Simulation summary

[GFN1-xTB (tight binding)] ordered Ge0.125Si0.875C (space group P3m1), +0.75% [1-100]/[0001] shear strain: theoretical minimum direct energy gap = 3.208 eV
[r2SCAN] SnZrSe4, two-dimensional crystal, cell parameters taken from ZrSnS4: E_vac − E_F = 5.83 eV
[LDA] Cu6B2C3O3 (space group Pmm2): enthalpy of formation = 0.14 eV/atom
[PBEsol] ZnAuSc2Ge2 (space group Pmm2): enthalpy of formation = -0.64 eV/atom
[PBE] VTiC2 (space group R-3m), -3% biaxial (11-20) strain at constant perpendicular cell length: mean NN distance = 2.044 Å, shortest C nearest-neighbour distance = 2.031 Å, distance from C to its farthest first-shell neighbor = 2.113 Å
[optB86b-vdW] Zn2PbSn (space group Pm), -1% biaxial strain in the (001) plane: volume = 22.2 A^3/atom
[MACE-MPA-0 (machine-learned potential)] NbTe2, sheet: average in-plane Young's modulus of the sheet = 58.23 N/m
[LDA] ordered Mg0.375Cd0.625Te (space group Pm): electron band mass = 0.10 mₑ
[MACE-MPA-0 (machine-learned potential)] Pb2PNbO6 (space group Pmm2): lowest ω_opt(Γ) (< 0 if imaginary) = -514.3 1/cm
[PBEsol] SiC (space group P63/mmc), +1% axial strain in the [11-20] direction: mean density of states in a window of roughly ±0.2 eV centred on E_F = 0.113 states/eV per atom
[r2SCAN] RuTiO3 (space group Cc): volume = 10.3 A^3/atom
[PBEsol] ordered Ga0.75In0.25N (space group I4/mmm), cell parameters taken from Sc3InN4 (remark: without LO-TO splitting): highest-frequency Γ mode without LO–TO splitting = 500 1/cm